transition-state theory on HSE06-D3(BJ)//r²SCAN+rVV10 predicts that the reaction O-[C5H15N2Si]* + MoO2Cl2 → O-MoOCl2(O[C5H15N2Si])* at a full inhibitor layer of tris(dimethylamino)(methyl)silane (bound by SiMe(NMe2)3 + H* → SiC5H15N2* + C2H7N; 1.4 per nm²) on amorphous SiO2 surface with an OH density of 4.1 nm⁻² (A = 1.45 nm², P = 10 Pa) (remark: not checked against measurements; a higher saddle may lie on the way; an unconfirmed saddle; one patch of a glass that a learned potential made; other bonds change too; the product can fall back, so it assumes a further step that takes 1 s; the slab has a lower form; with estimated vibrations) has a log10 of the net rate per site in s⁻¹, ignoring competing reactions (250 °C) of -6.2, a log10 of the net rate per site in s⁻¹, ignoring competing reactions (400 °C) of -8.0 and a log10 of the net rate per site in s⁻¹, ignoring competing reactions (550 °C) of -9.2. transition-state theory on r²SCAN+rVV10 predicts that the reaction H2 → H* + H* on bare Ru(10-10) (0.92 nm² cell, gas at 10 Pa) (remark: this method missed its lab check on barriers; assumes that the H is carried off; no saddle was found; r2SCAN+rVV10's magnetism here may be an artefact; the adsorbed molecule has a nearly broken bond) has a log10 of the net rate per site in s⁻¹, ignoring competing reactions (150 °C) of 5.3, a log10 of the net rate per site in s⁻¹, ignoring competing reactions (250 °C) of 5.2, a log10 of the net rate per site in s⁻¹, ignoring competing reactions (350 °C) of 5.2 and a log10 of the net rate per site in s⁻¹, ignoring competing reactions (450 °C) of 5.1. transition-state theory on optB88-vdW//r²SCAN+rVV10 gives the reaction Ru(EtCp)(NC4H4) → C11H12NRu* + H* (by C-H scission; Ru(EtCp)(NC4H4) = (ethylcyclopentadienyl)(pyrrolyl)ruthenium) on bare Mo(110) surface (A = 1.12 nm², P = 10 Pa) (remark: r2SCAN+rVV10 missed its lab check on sticking probabilities; the adsorbed molecule has a nearly broken bond; with estimated vibrations) a log10 of the net rate per site in s⁻¹, ignoring competing reactions (150 °C) of 4.2, a log10 of the net rate per site in s⁻¹, ignoring competing reactions (250 °C) of 4.2, a log10 of the net rate per site in s⁻¹, ignoring competing reactions (350 °C) of 4.1 and a log10 of the net rate per site in s⁻¹, ignoring competing reactions (450 °C) of 4.1. transition-state theory on rev-vdW-DF2//r²SCAN+rVV10 gives the reaction N-H* + Hf(NMe2)4 → N-Hf(NMe2)3* + HNMe2 (Hf(NMe2)4 = tetrakis(dimethylamido)hafnium) at a full inhibitor layer of dichlorodimethylsilane (bound by SiMe2Cl2 + H* → SiC2H6Cl* + HCl; 2.6 per nm²) on amorphous Si3N4 with 4.3 NH2 and 4.3 NH per 100 Å² of surface (A = 1.16 nm², P = 10 Pa) (remark: not checked against measurements; its edge-sharing tetrahedra may be unusually reactive; one patch of a glass that a learned potential made; the slab has a lower form; with estimated vibrations) a log10 of the net rate per site in s⁻¹, ignoring competing reactions (150 °C) of -22.3, a log10 of the net rate per site in s⁻¹, ignoring competing reactions (250 °C) of -19.2 and a log10 of the net rate per site in s⁻¹, ignoring competing reactions (350 °C) of -17.1.